Computed values

DFT (LDA) run on VWNbRu [F4̄3m], on the lattice of VWMoRu (remark: doubtful) finished: mean Fermi velocity ⟨v_F⟩ = 3.038 10⁵ m/s
DFT-PBEsol run on BAl3Sb4 [R3m], at 1.5 GPa finished: minimum optical phonon frequency ω_min at the Γ point (imaginary modes negative) = 36.74 cm^-1
DFT (LDA) run on MgYZnGe₂ [P3m1] finished: D(E) averaged from about 0.2 eV below to about 0.2 eV above E_F = 0.426 states/eV per atom
DFT-PBEsol run on Cs₂AsF₅ [I4mm] finished: theoretical bandgap energy = 4.7 eV
DFT-PBEsol run on Ba₂SrLa₃N₃O₃ [Cm] (remark: doubtful: it relaxed to a cell whose proportions differ from the given one's by over 8%) finished: volume = 19 Å³ per atom
DFT-r2SCAN run on ordered BaZnSi₀.₅Ge₀.₅ [P6̄m2] finished: ρ × λ parallel to the c axis = 155.6 10⁻¹⁶ Ω m²
r²SCAN+SOC run on ordered In₀.₂₅Ga₀.₅Al₀.₂₅Sb [C2/m] finished: D(E) averaged from about 0.2 eV below to about 0.2 eV above E_F = 0.463 states/eV per atom
rSCAN run on YSc2AlN4 [Cmmm], +3.6% biaxial strain in the (010) plane, other dimensions held finished: elastic strain energy = 39.20 meV atom⁻¹, avg. in-plane stress (+ = tension) = 13.90 GPa